Calculated properties

Au$_2$SnSb (space group Pmc2$_1$) / PET-OMat-S (machine-learned potential) / VRH shear modulus G 15.67 GPa / Young's modulus (Voigt–Reuss–Hill average) 44.02 GPa / Hill-averaged Poisson ratio 0.405 / longitudinal sound velocity v$_l$ (polycrystalline) 2.927 km s⁻¹ / transverse elastic wave velocity in the polycrystal 1.171 km s⁻¹ / θ$_D$ from the mean sound velocity 138.8 K
ZrPd$_2$CoSi$_4$ (space group Pm) / MACE-MPA-0 (machine-learned potential) (remark: doubtful: it relaxed to a cell whose proportions differ from the given one's by over 8%) / VRH shear modulus G 50.37 GPa / Young's modulus (Voigt–Reuss–Hill average) 133.8 GPa / Hill-averaged Poisson ratio 0.328 / longitudinal sound velocity v$_l$ (polycrystalline) 5.425 km s⁻¹ / transverse elastic wave velocity in the polycrystal 2.746 km s⁻¹ / θ$_D$ from the mean sound velocity 373.5 K
cubic NaTaO3 (space group Pm-3m) / PET-OMat-S (machine-learned potential) / VRH shear modulus G 109.3 GPa / Young's modulus (Voigt–Reuss–Hill average) 275.9 GPa / elastic tensor component C$_{11}$ 436.0 GPa / elastic tensor component C$_{12}$ 71.50 GPa / elastic tensor component C$_{44}$ 76.66 GPa / Hill-averaged Poisson ratio 0.262
MnIr$_4$CuCd$_2$ (space group P4/mmm) / PET-OMat-S (machine-learned potential) / VRH shear modulus G 58.70 GPa / Young's modulus (Voigt–Reuss–Hill average) 158.0 GPa / elastic tensor component C$_{11}$ 233.0 GPa / elastic tensor component C$_{12}$ 166.5 GPa / elastic tensor component C$_{13}$ 132.1 GPa / elastic tensor component C$_{33}$ 217.0 GPa
RuCoNiAl3 (space group P-3m1), P-3m1 order with 100% unlike pairs / SevenNet-l3i5 (machine-learned potential) / VRH shear modulus G 62.88 GPa / Young's modulus (Voigt–Reuss–Hill average) 169.0 GPa / highest Γ-point phonon frequency of the simulation cell 324.4 1/cm / energy per atom referenced to the P3m1 atomic arrangement -8.398 meV/atom / Hill-averaged Poisson ratio 0.344 / longitudinal sound velocity v$_l$ (polycrystalline) 6.284 km s⁻¹
Sr$_6$SnSiNF (space group F$\bar{4}$3m) / PBEsol / VRH shear modulus G 33.94 GPa / Young's modulus (Voigt–Reuss–Hill average) 80.34 GPa / elastic tensor component C$_{11}$ 88.61 GPa / elastic tensor component C$_{12}$ 19.17 GPa / elastic tensor component C$_{44}$ 33.43 GPa / Hill-averaged Poisson ratio 0.184
MgCdZn$_2$O$_4$ (space group R3m) / MACE-MPA-0 (machine-learned potential) / VRH shear modulus G 34.70 GPa / Young's modulus (Voigt–Reuss–Hill average) 93.92 GPa / elastic tensor component C$_{11}$ 161.7 GPa / elastic tensor component C$_{12}$ 76.16 GPa / elastic tensor component C$_{13}$ 71.46 GPa / elastic tensor component C$_{33}$ 201.5 GPa
Sr2In6Ge (space group P-3m1) / MACE-MPA-0 (machine-learned potential) / VRH shear modulus G 7.73 GPa / Young's modulus (Voigt–Reuss–Hill average) 21.53 GPa / elastic tensor component C$_{11}$ 41.56 GPa / elastic tensor component C$_{12}$ 29.10 GPa / elastic tensor component C$_{13}$ 28.92 GPa / elastic tensor component C$_{33}$ 45.69 GPa
cadmium sulfide (CdS) (space group P4$_2$/mnm) / GAM / VRH shear modulus G 14.71 GPa / Young's modulus (Voigt–Reuss–Hill average) 39.77 GPa / elastic tensor component C$_{11}$ 57.12 GPa / elastic tensor component C$_{12}$ 34.01 GPa / elastic tensor component C$_{13}$ 36.45 GPa; vs experiment: CdS (P63mc): shear modulus 15 GPa, Young's modulus 45 GPa
Ba$_4$Bi$_2$S (space group I4/mmm) / MACE-MPA-0+D3(BJ) (machine-learned potential) / VRH shear modulus G 14.42 GPa / Young's modulus (Voigt–Reuss–Hill average) 36.76 GPa / Hill-averaged Poisson ratio 0.275 / longitudinal sound velocity v$_l$ (polycrystalline) 2.935 km s⁻¹ / transverse elastic wave velocity in the polycrystal 1.636 km s⁻¹ / θ$_D$ from the mean sound velocity 153.6 K
CuCdHgGaTe$_4$ (space group I$\bar{4}$) / PET-OMAD-S (machine-learned potential) / VRH shear modulus G 16.81 GPa / Young's modulus (Voigt–Reuss–Hill average) 45.02 GPa / elastic tensor component C$_{11}$ 59.16 GPa / elastic tensor component C$_{12}$ 38.48 GPa / elastic tensor component C$_{13}$ 40.41 GPa / elastic tensor component C$_{33}$ 62.05 GPa
PoSe$_2$ (space group C2/m) / rVV10 / VRH shear modulus G 18.84 GPa / Young's modulus (Voigt–Reuss–Hill average) 47.91 GPa / Hill-averaged Poisson ratio 0.271
ZrTi$_2$Nb$_6$ (space group C2/m) / PET-OMat-S (machine-learned potential) / VRH shear modulus G 19.55 GPa / Young's modulus (Voigt–Reuss–Hill average) 55.89 GPa / Hill-averaged Poisson ratio 0.429 / longitudinal sound velocity v$_l$ (polycrystalline) 4.608 km s⁻¹ / transverse elastic wave velocity in the polycrystal 1.624 km s⁻¹ / θ$_D$ from the mean sound velocity 207.7 K
Ta$_4$Nb$_3$ (space group P6/mmm) / PET-MAD-S 1.6 (machine-learned potential) / VRH shear modulus G 56.92 GPa / Young's modulus (Voigt–Reuss–Hill average) 152.0 GPa / elastic tensor component C$_{11}$ 244.0 GPa / elastic tensor component C$_{12}$ 107.0 GPa / elastic tensor component C$_{13}$ 104.4 GPa / elastic tensor component C$_{33}$ 269.1 GPa
HfW2N (space group P4/nmm), on the lattice of HfTa2N / PET-OMAD-S (machine-learned potential) / VRH shear modulus G 109.5 GPa / Young's modulus (Voigt–Reuss–Hill average) 278.5 GPa / elastic tensor component C$_{11}$ 345.7 GPa / elastic tensor component C$_{12}$ 137.0 GPa / elastic tensor component C$_{13}$ 138.6 GPa / elastic tensor component C$_{33}$ 309.2 GPa
Sn$_2$Pb$_3$Se$_2$Te$_3$ (space group R$\bar{3}$m) / PET-OMat-S (machine-learned potential) / VRH shear modulus G 20.89 GPa / Young's modulus (Voigt–Reuss–Hill average) 53.84 GPa / elastic tensor component C$_{11}$ 69.49 GPa / elastic tensor component C$_{12}$ 23.83 GPa / elastic tensor component C$_{13}$ 34.73 GPa / elastic tensor component C$_{33}$ 56.77 GPa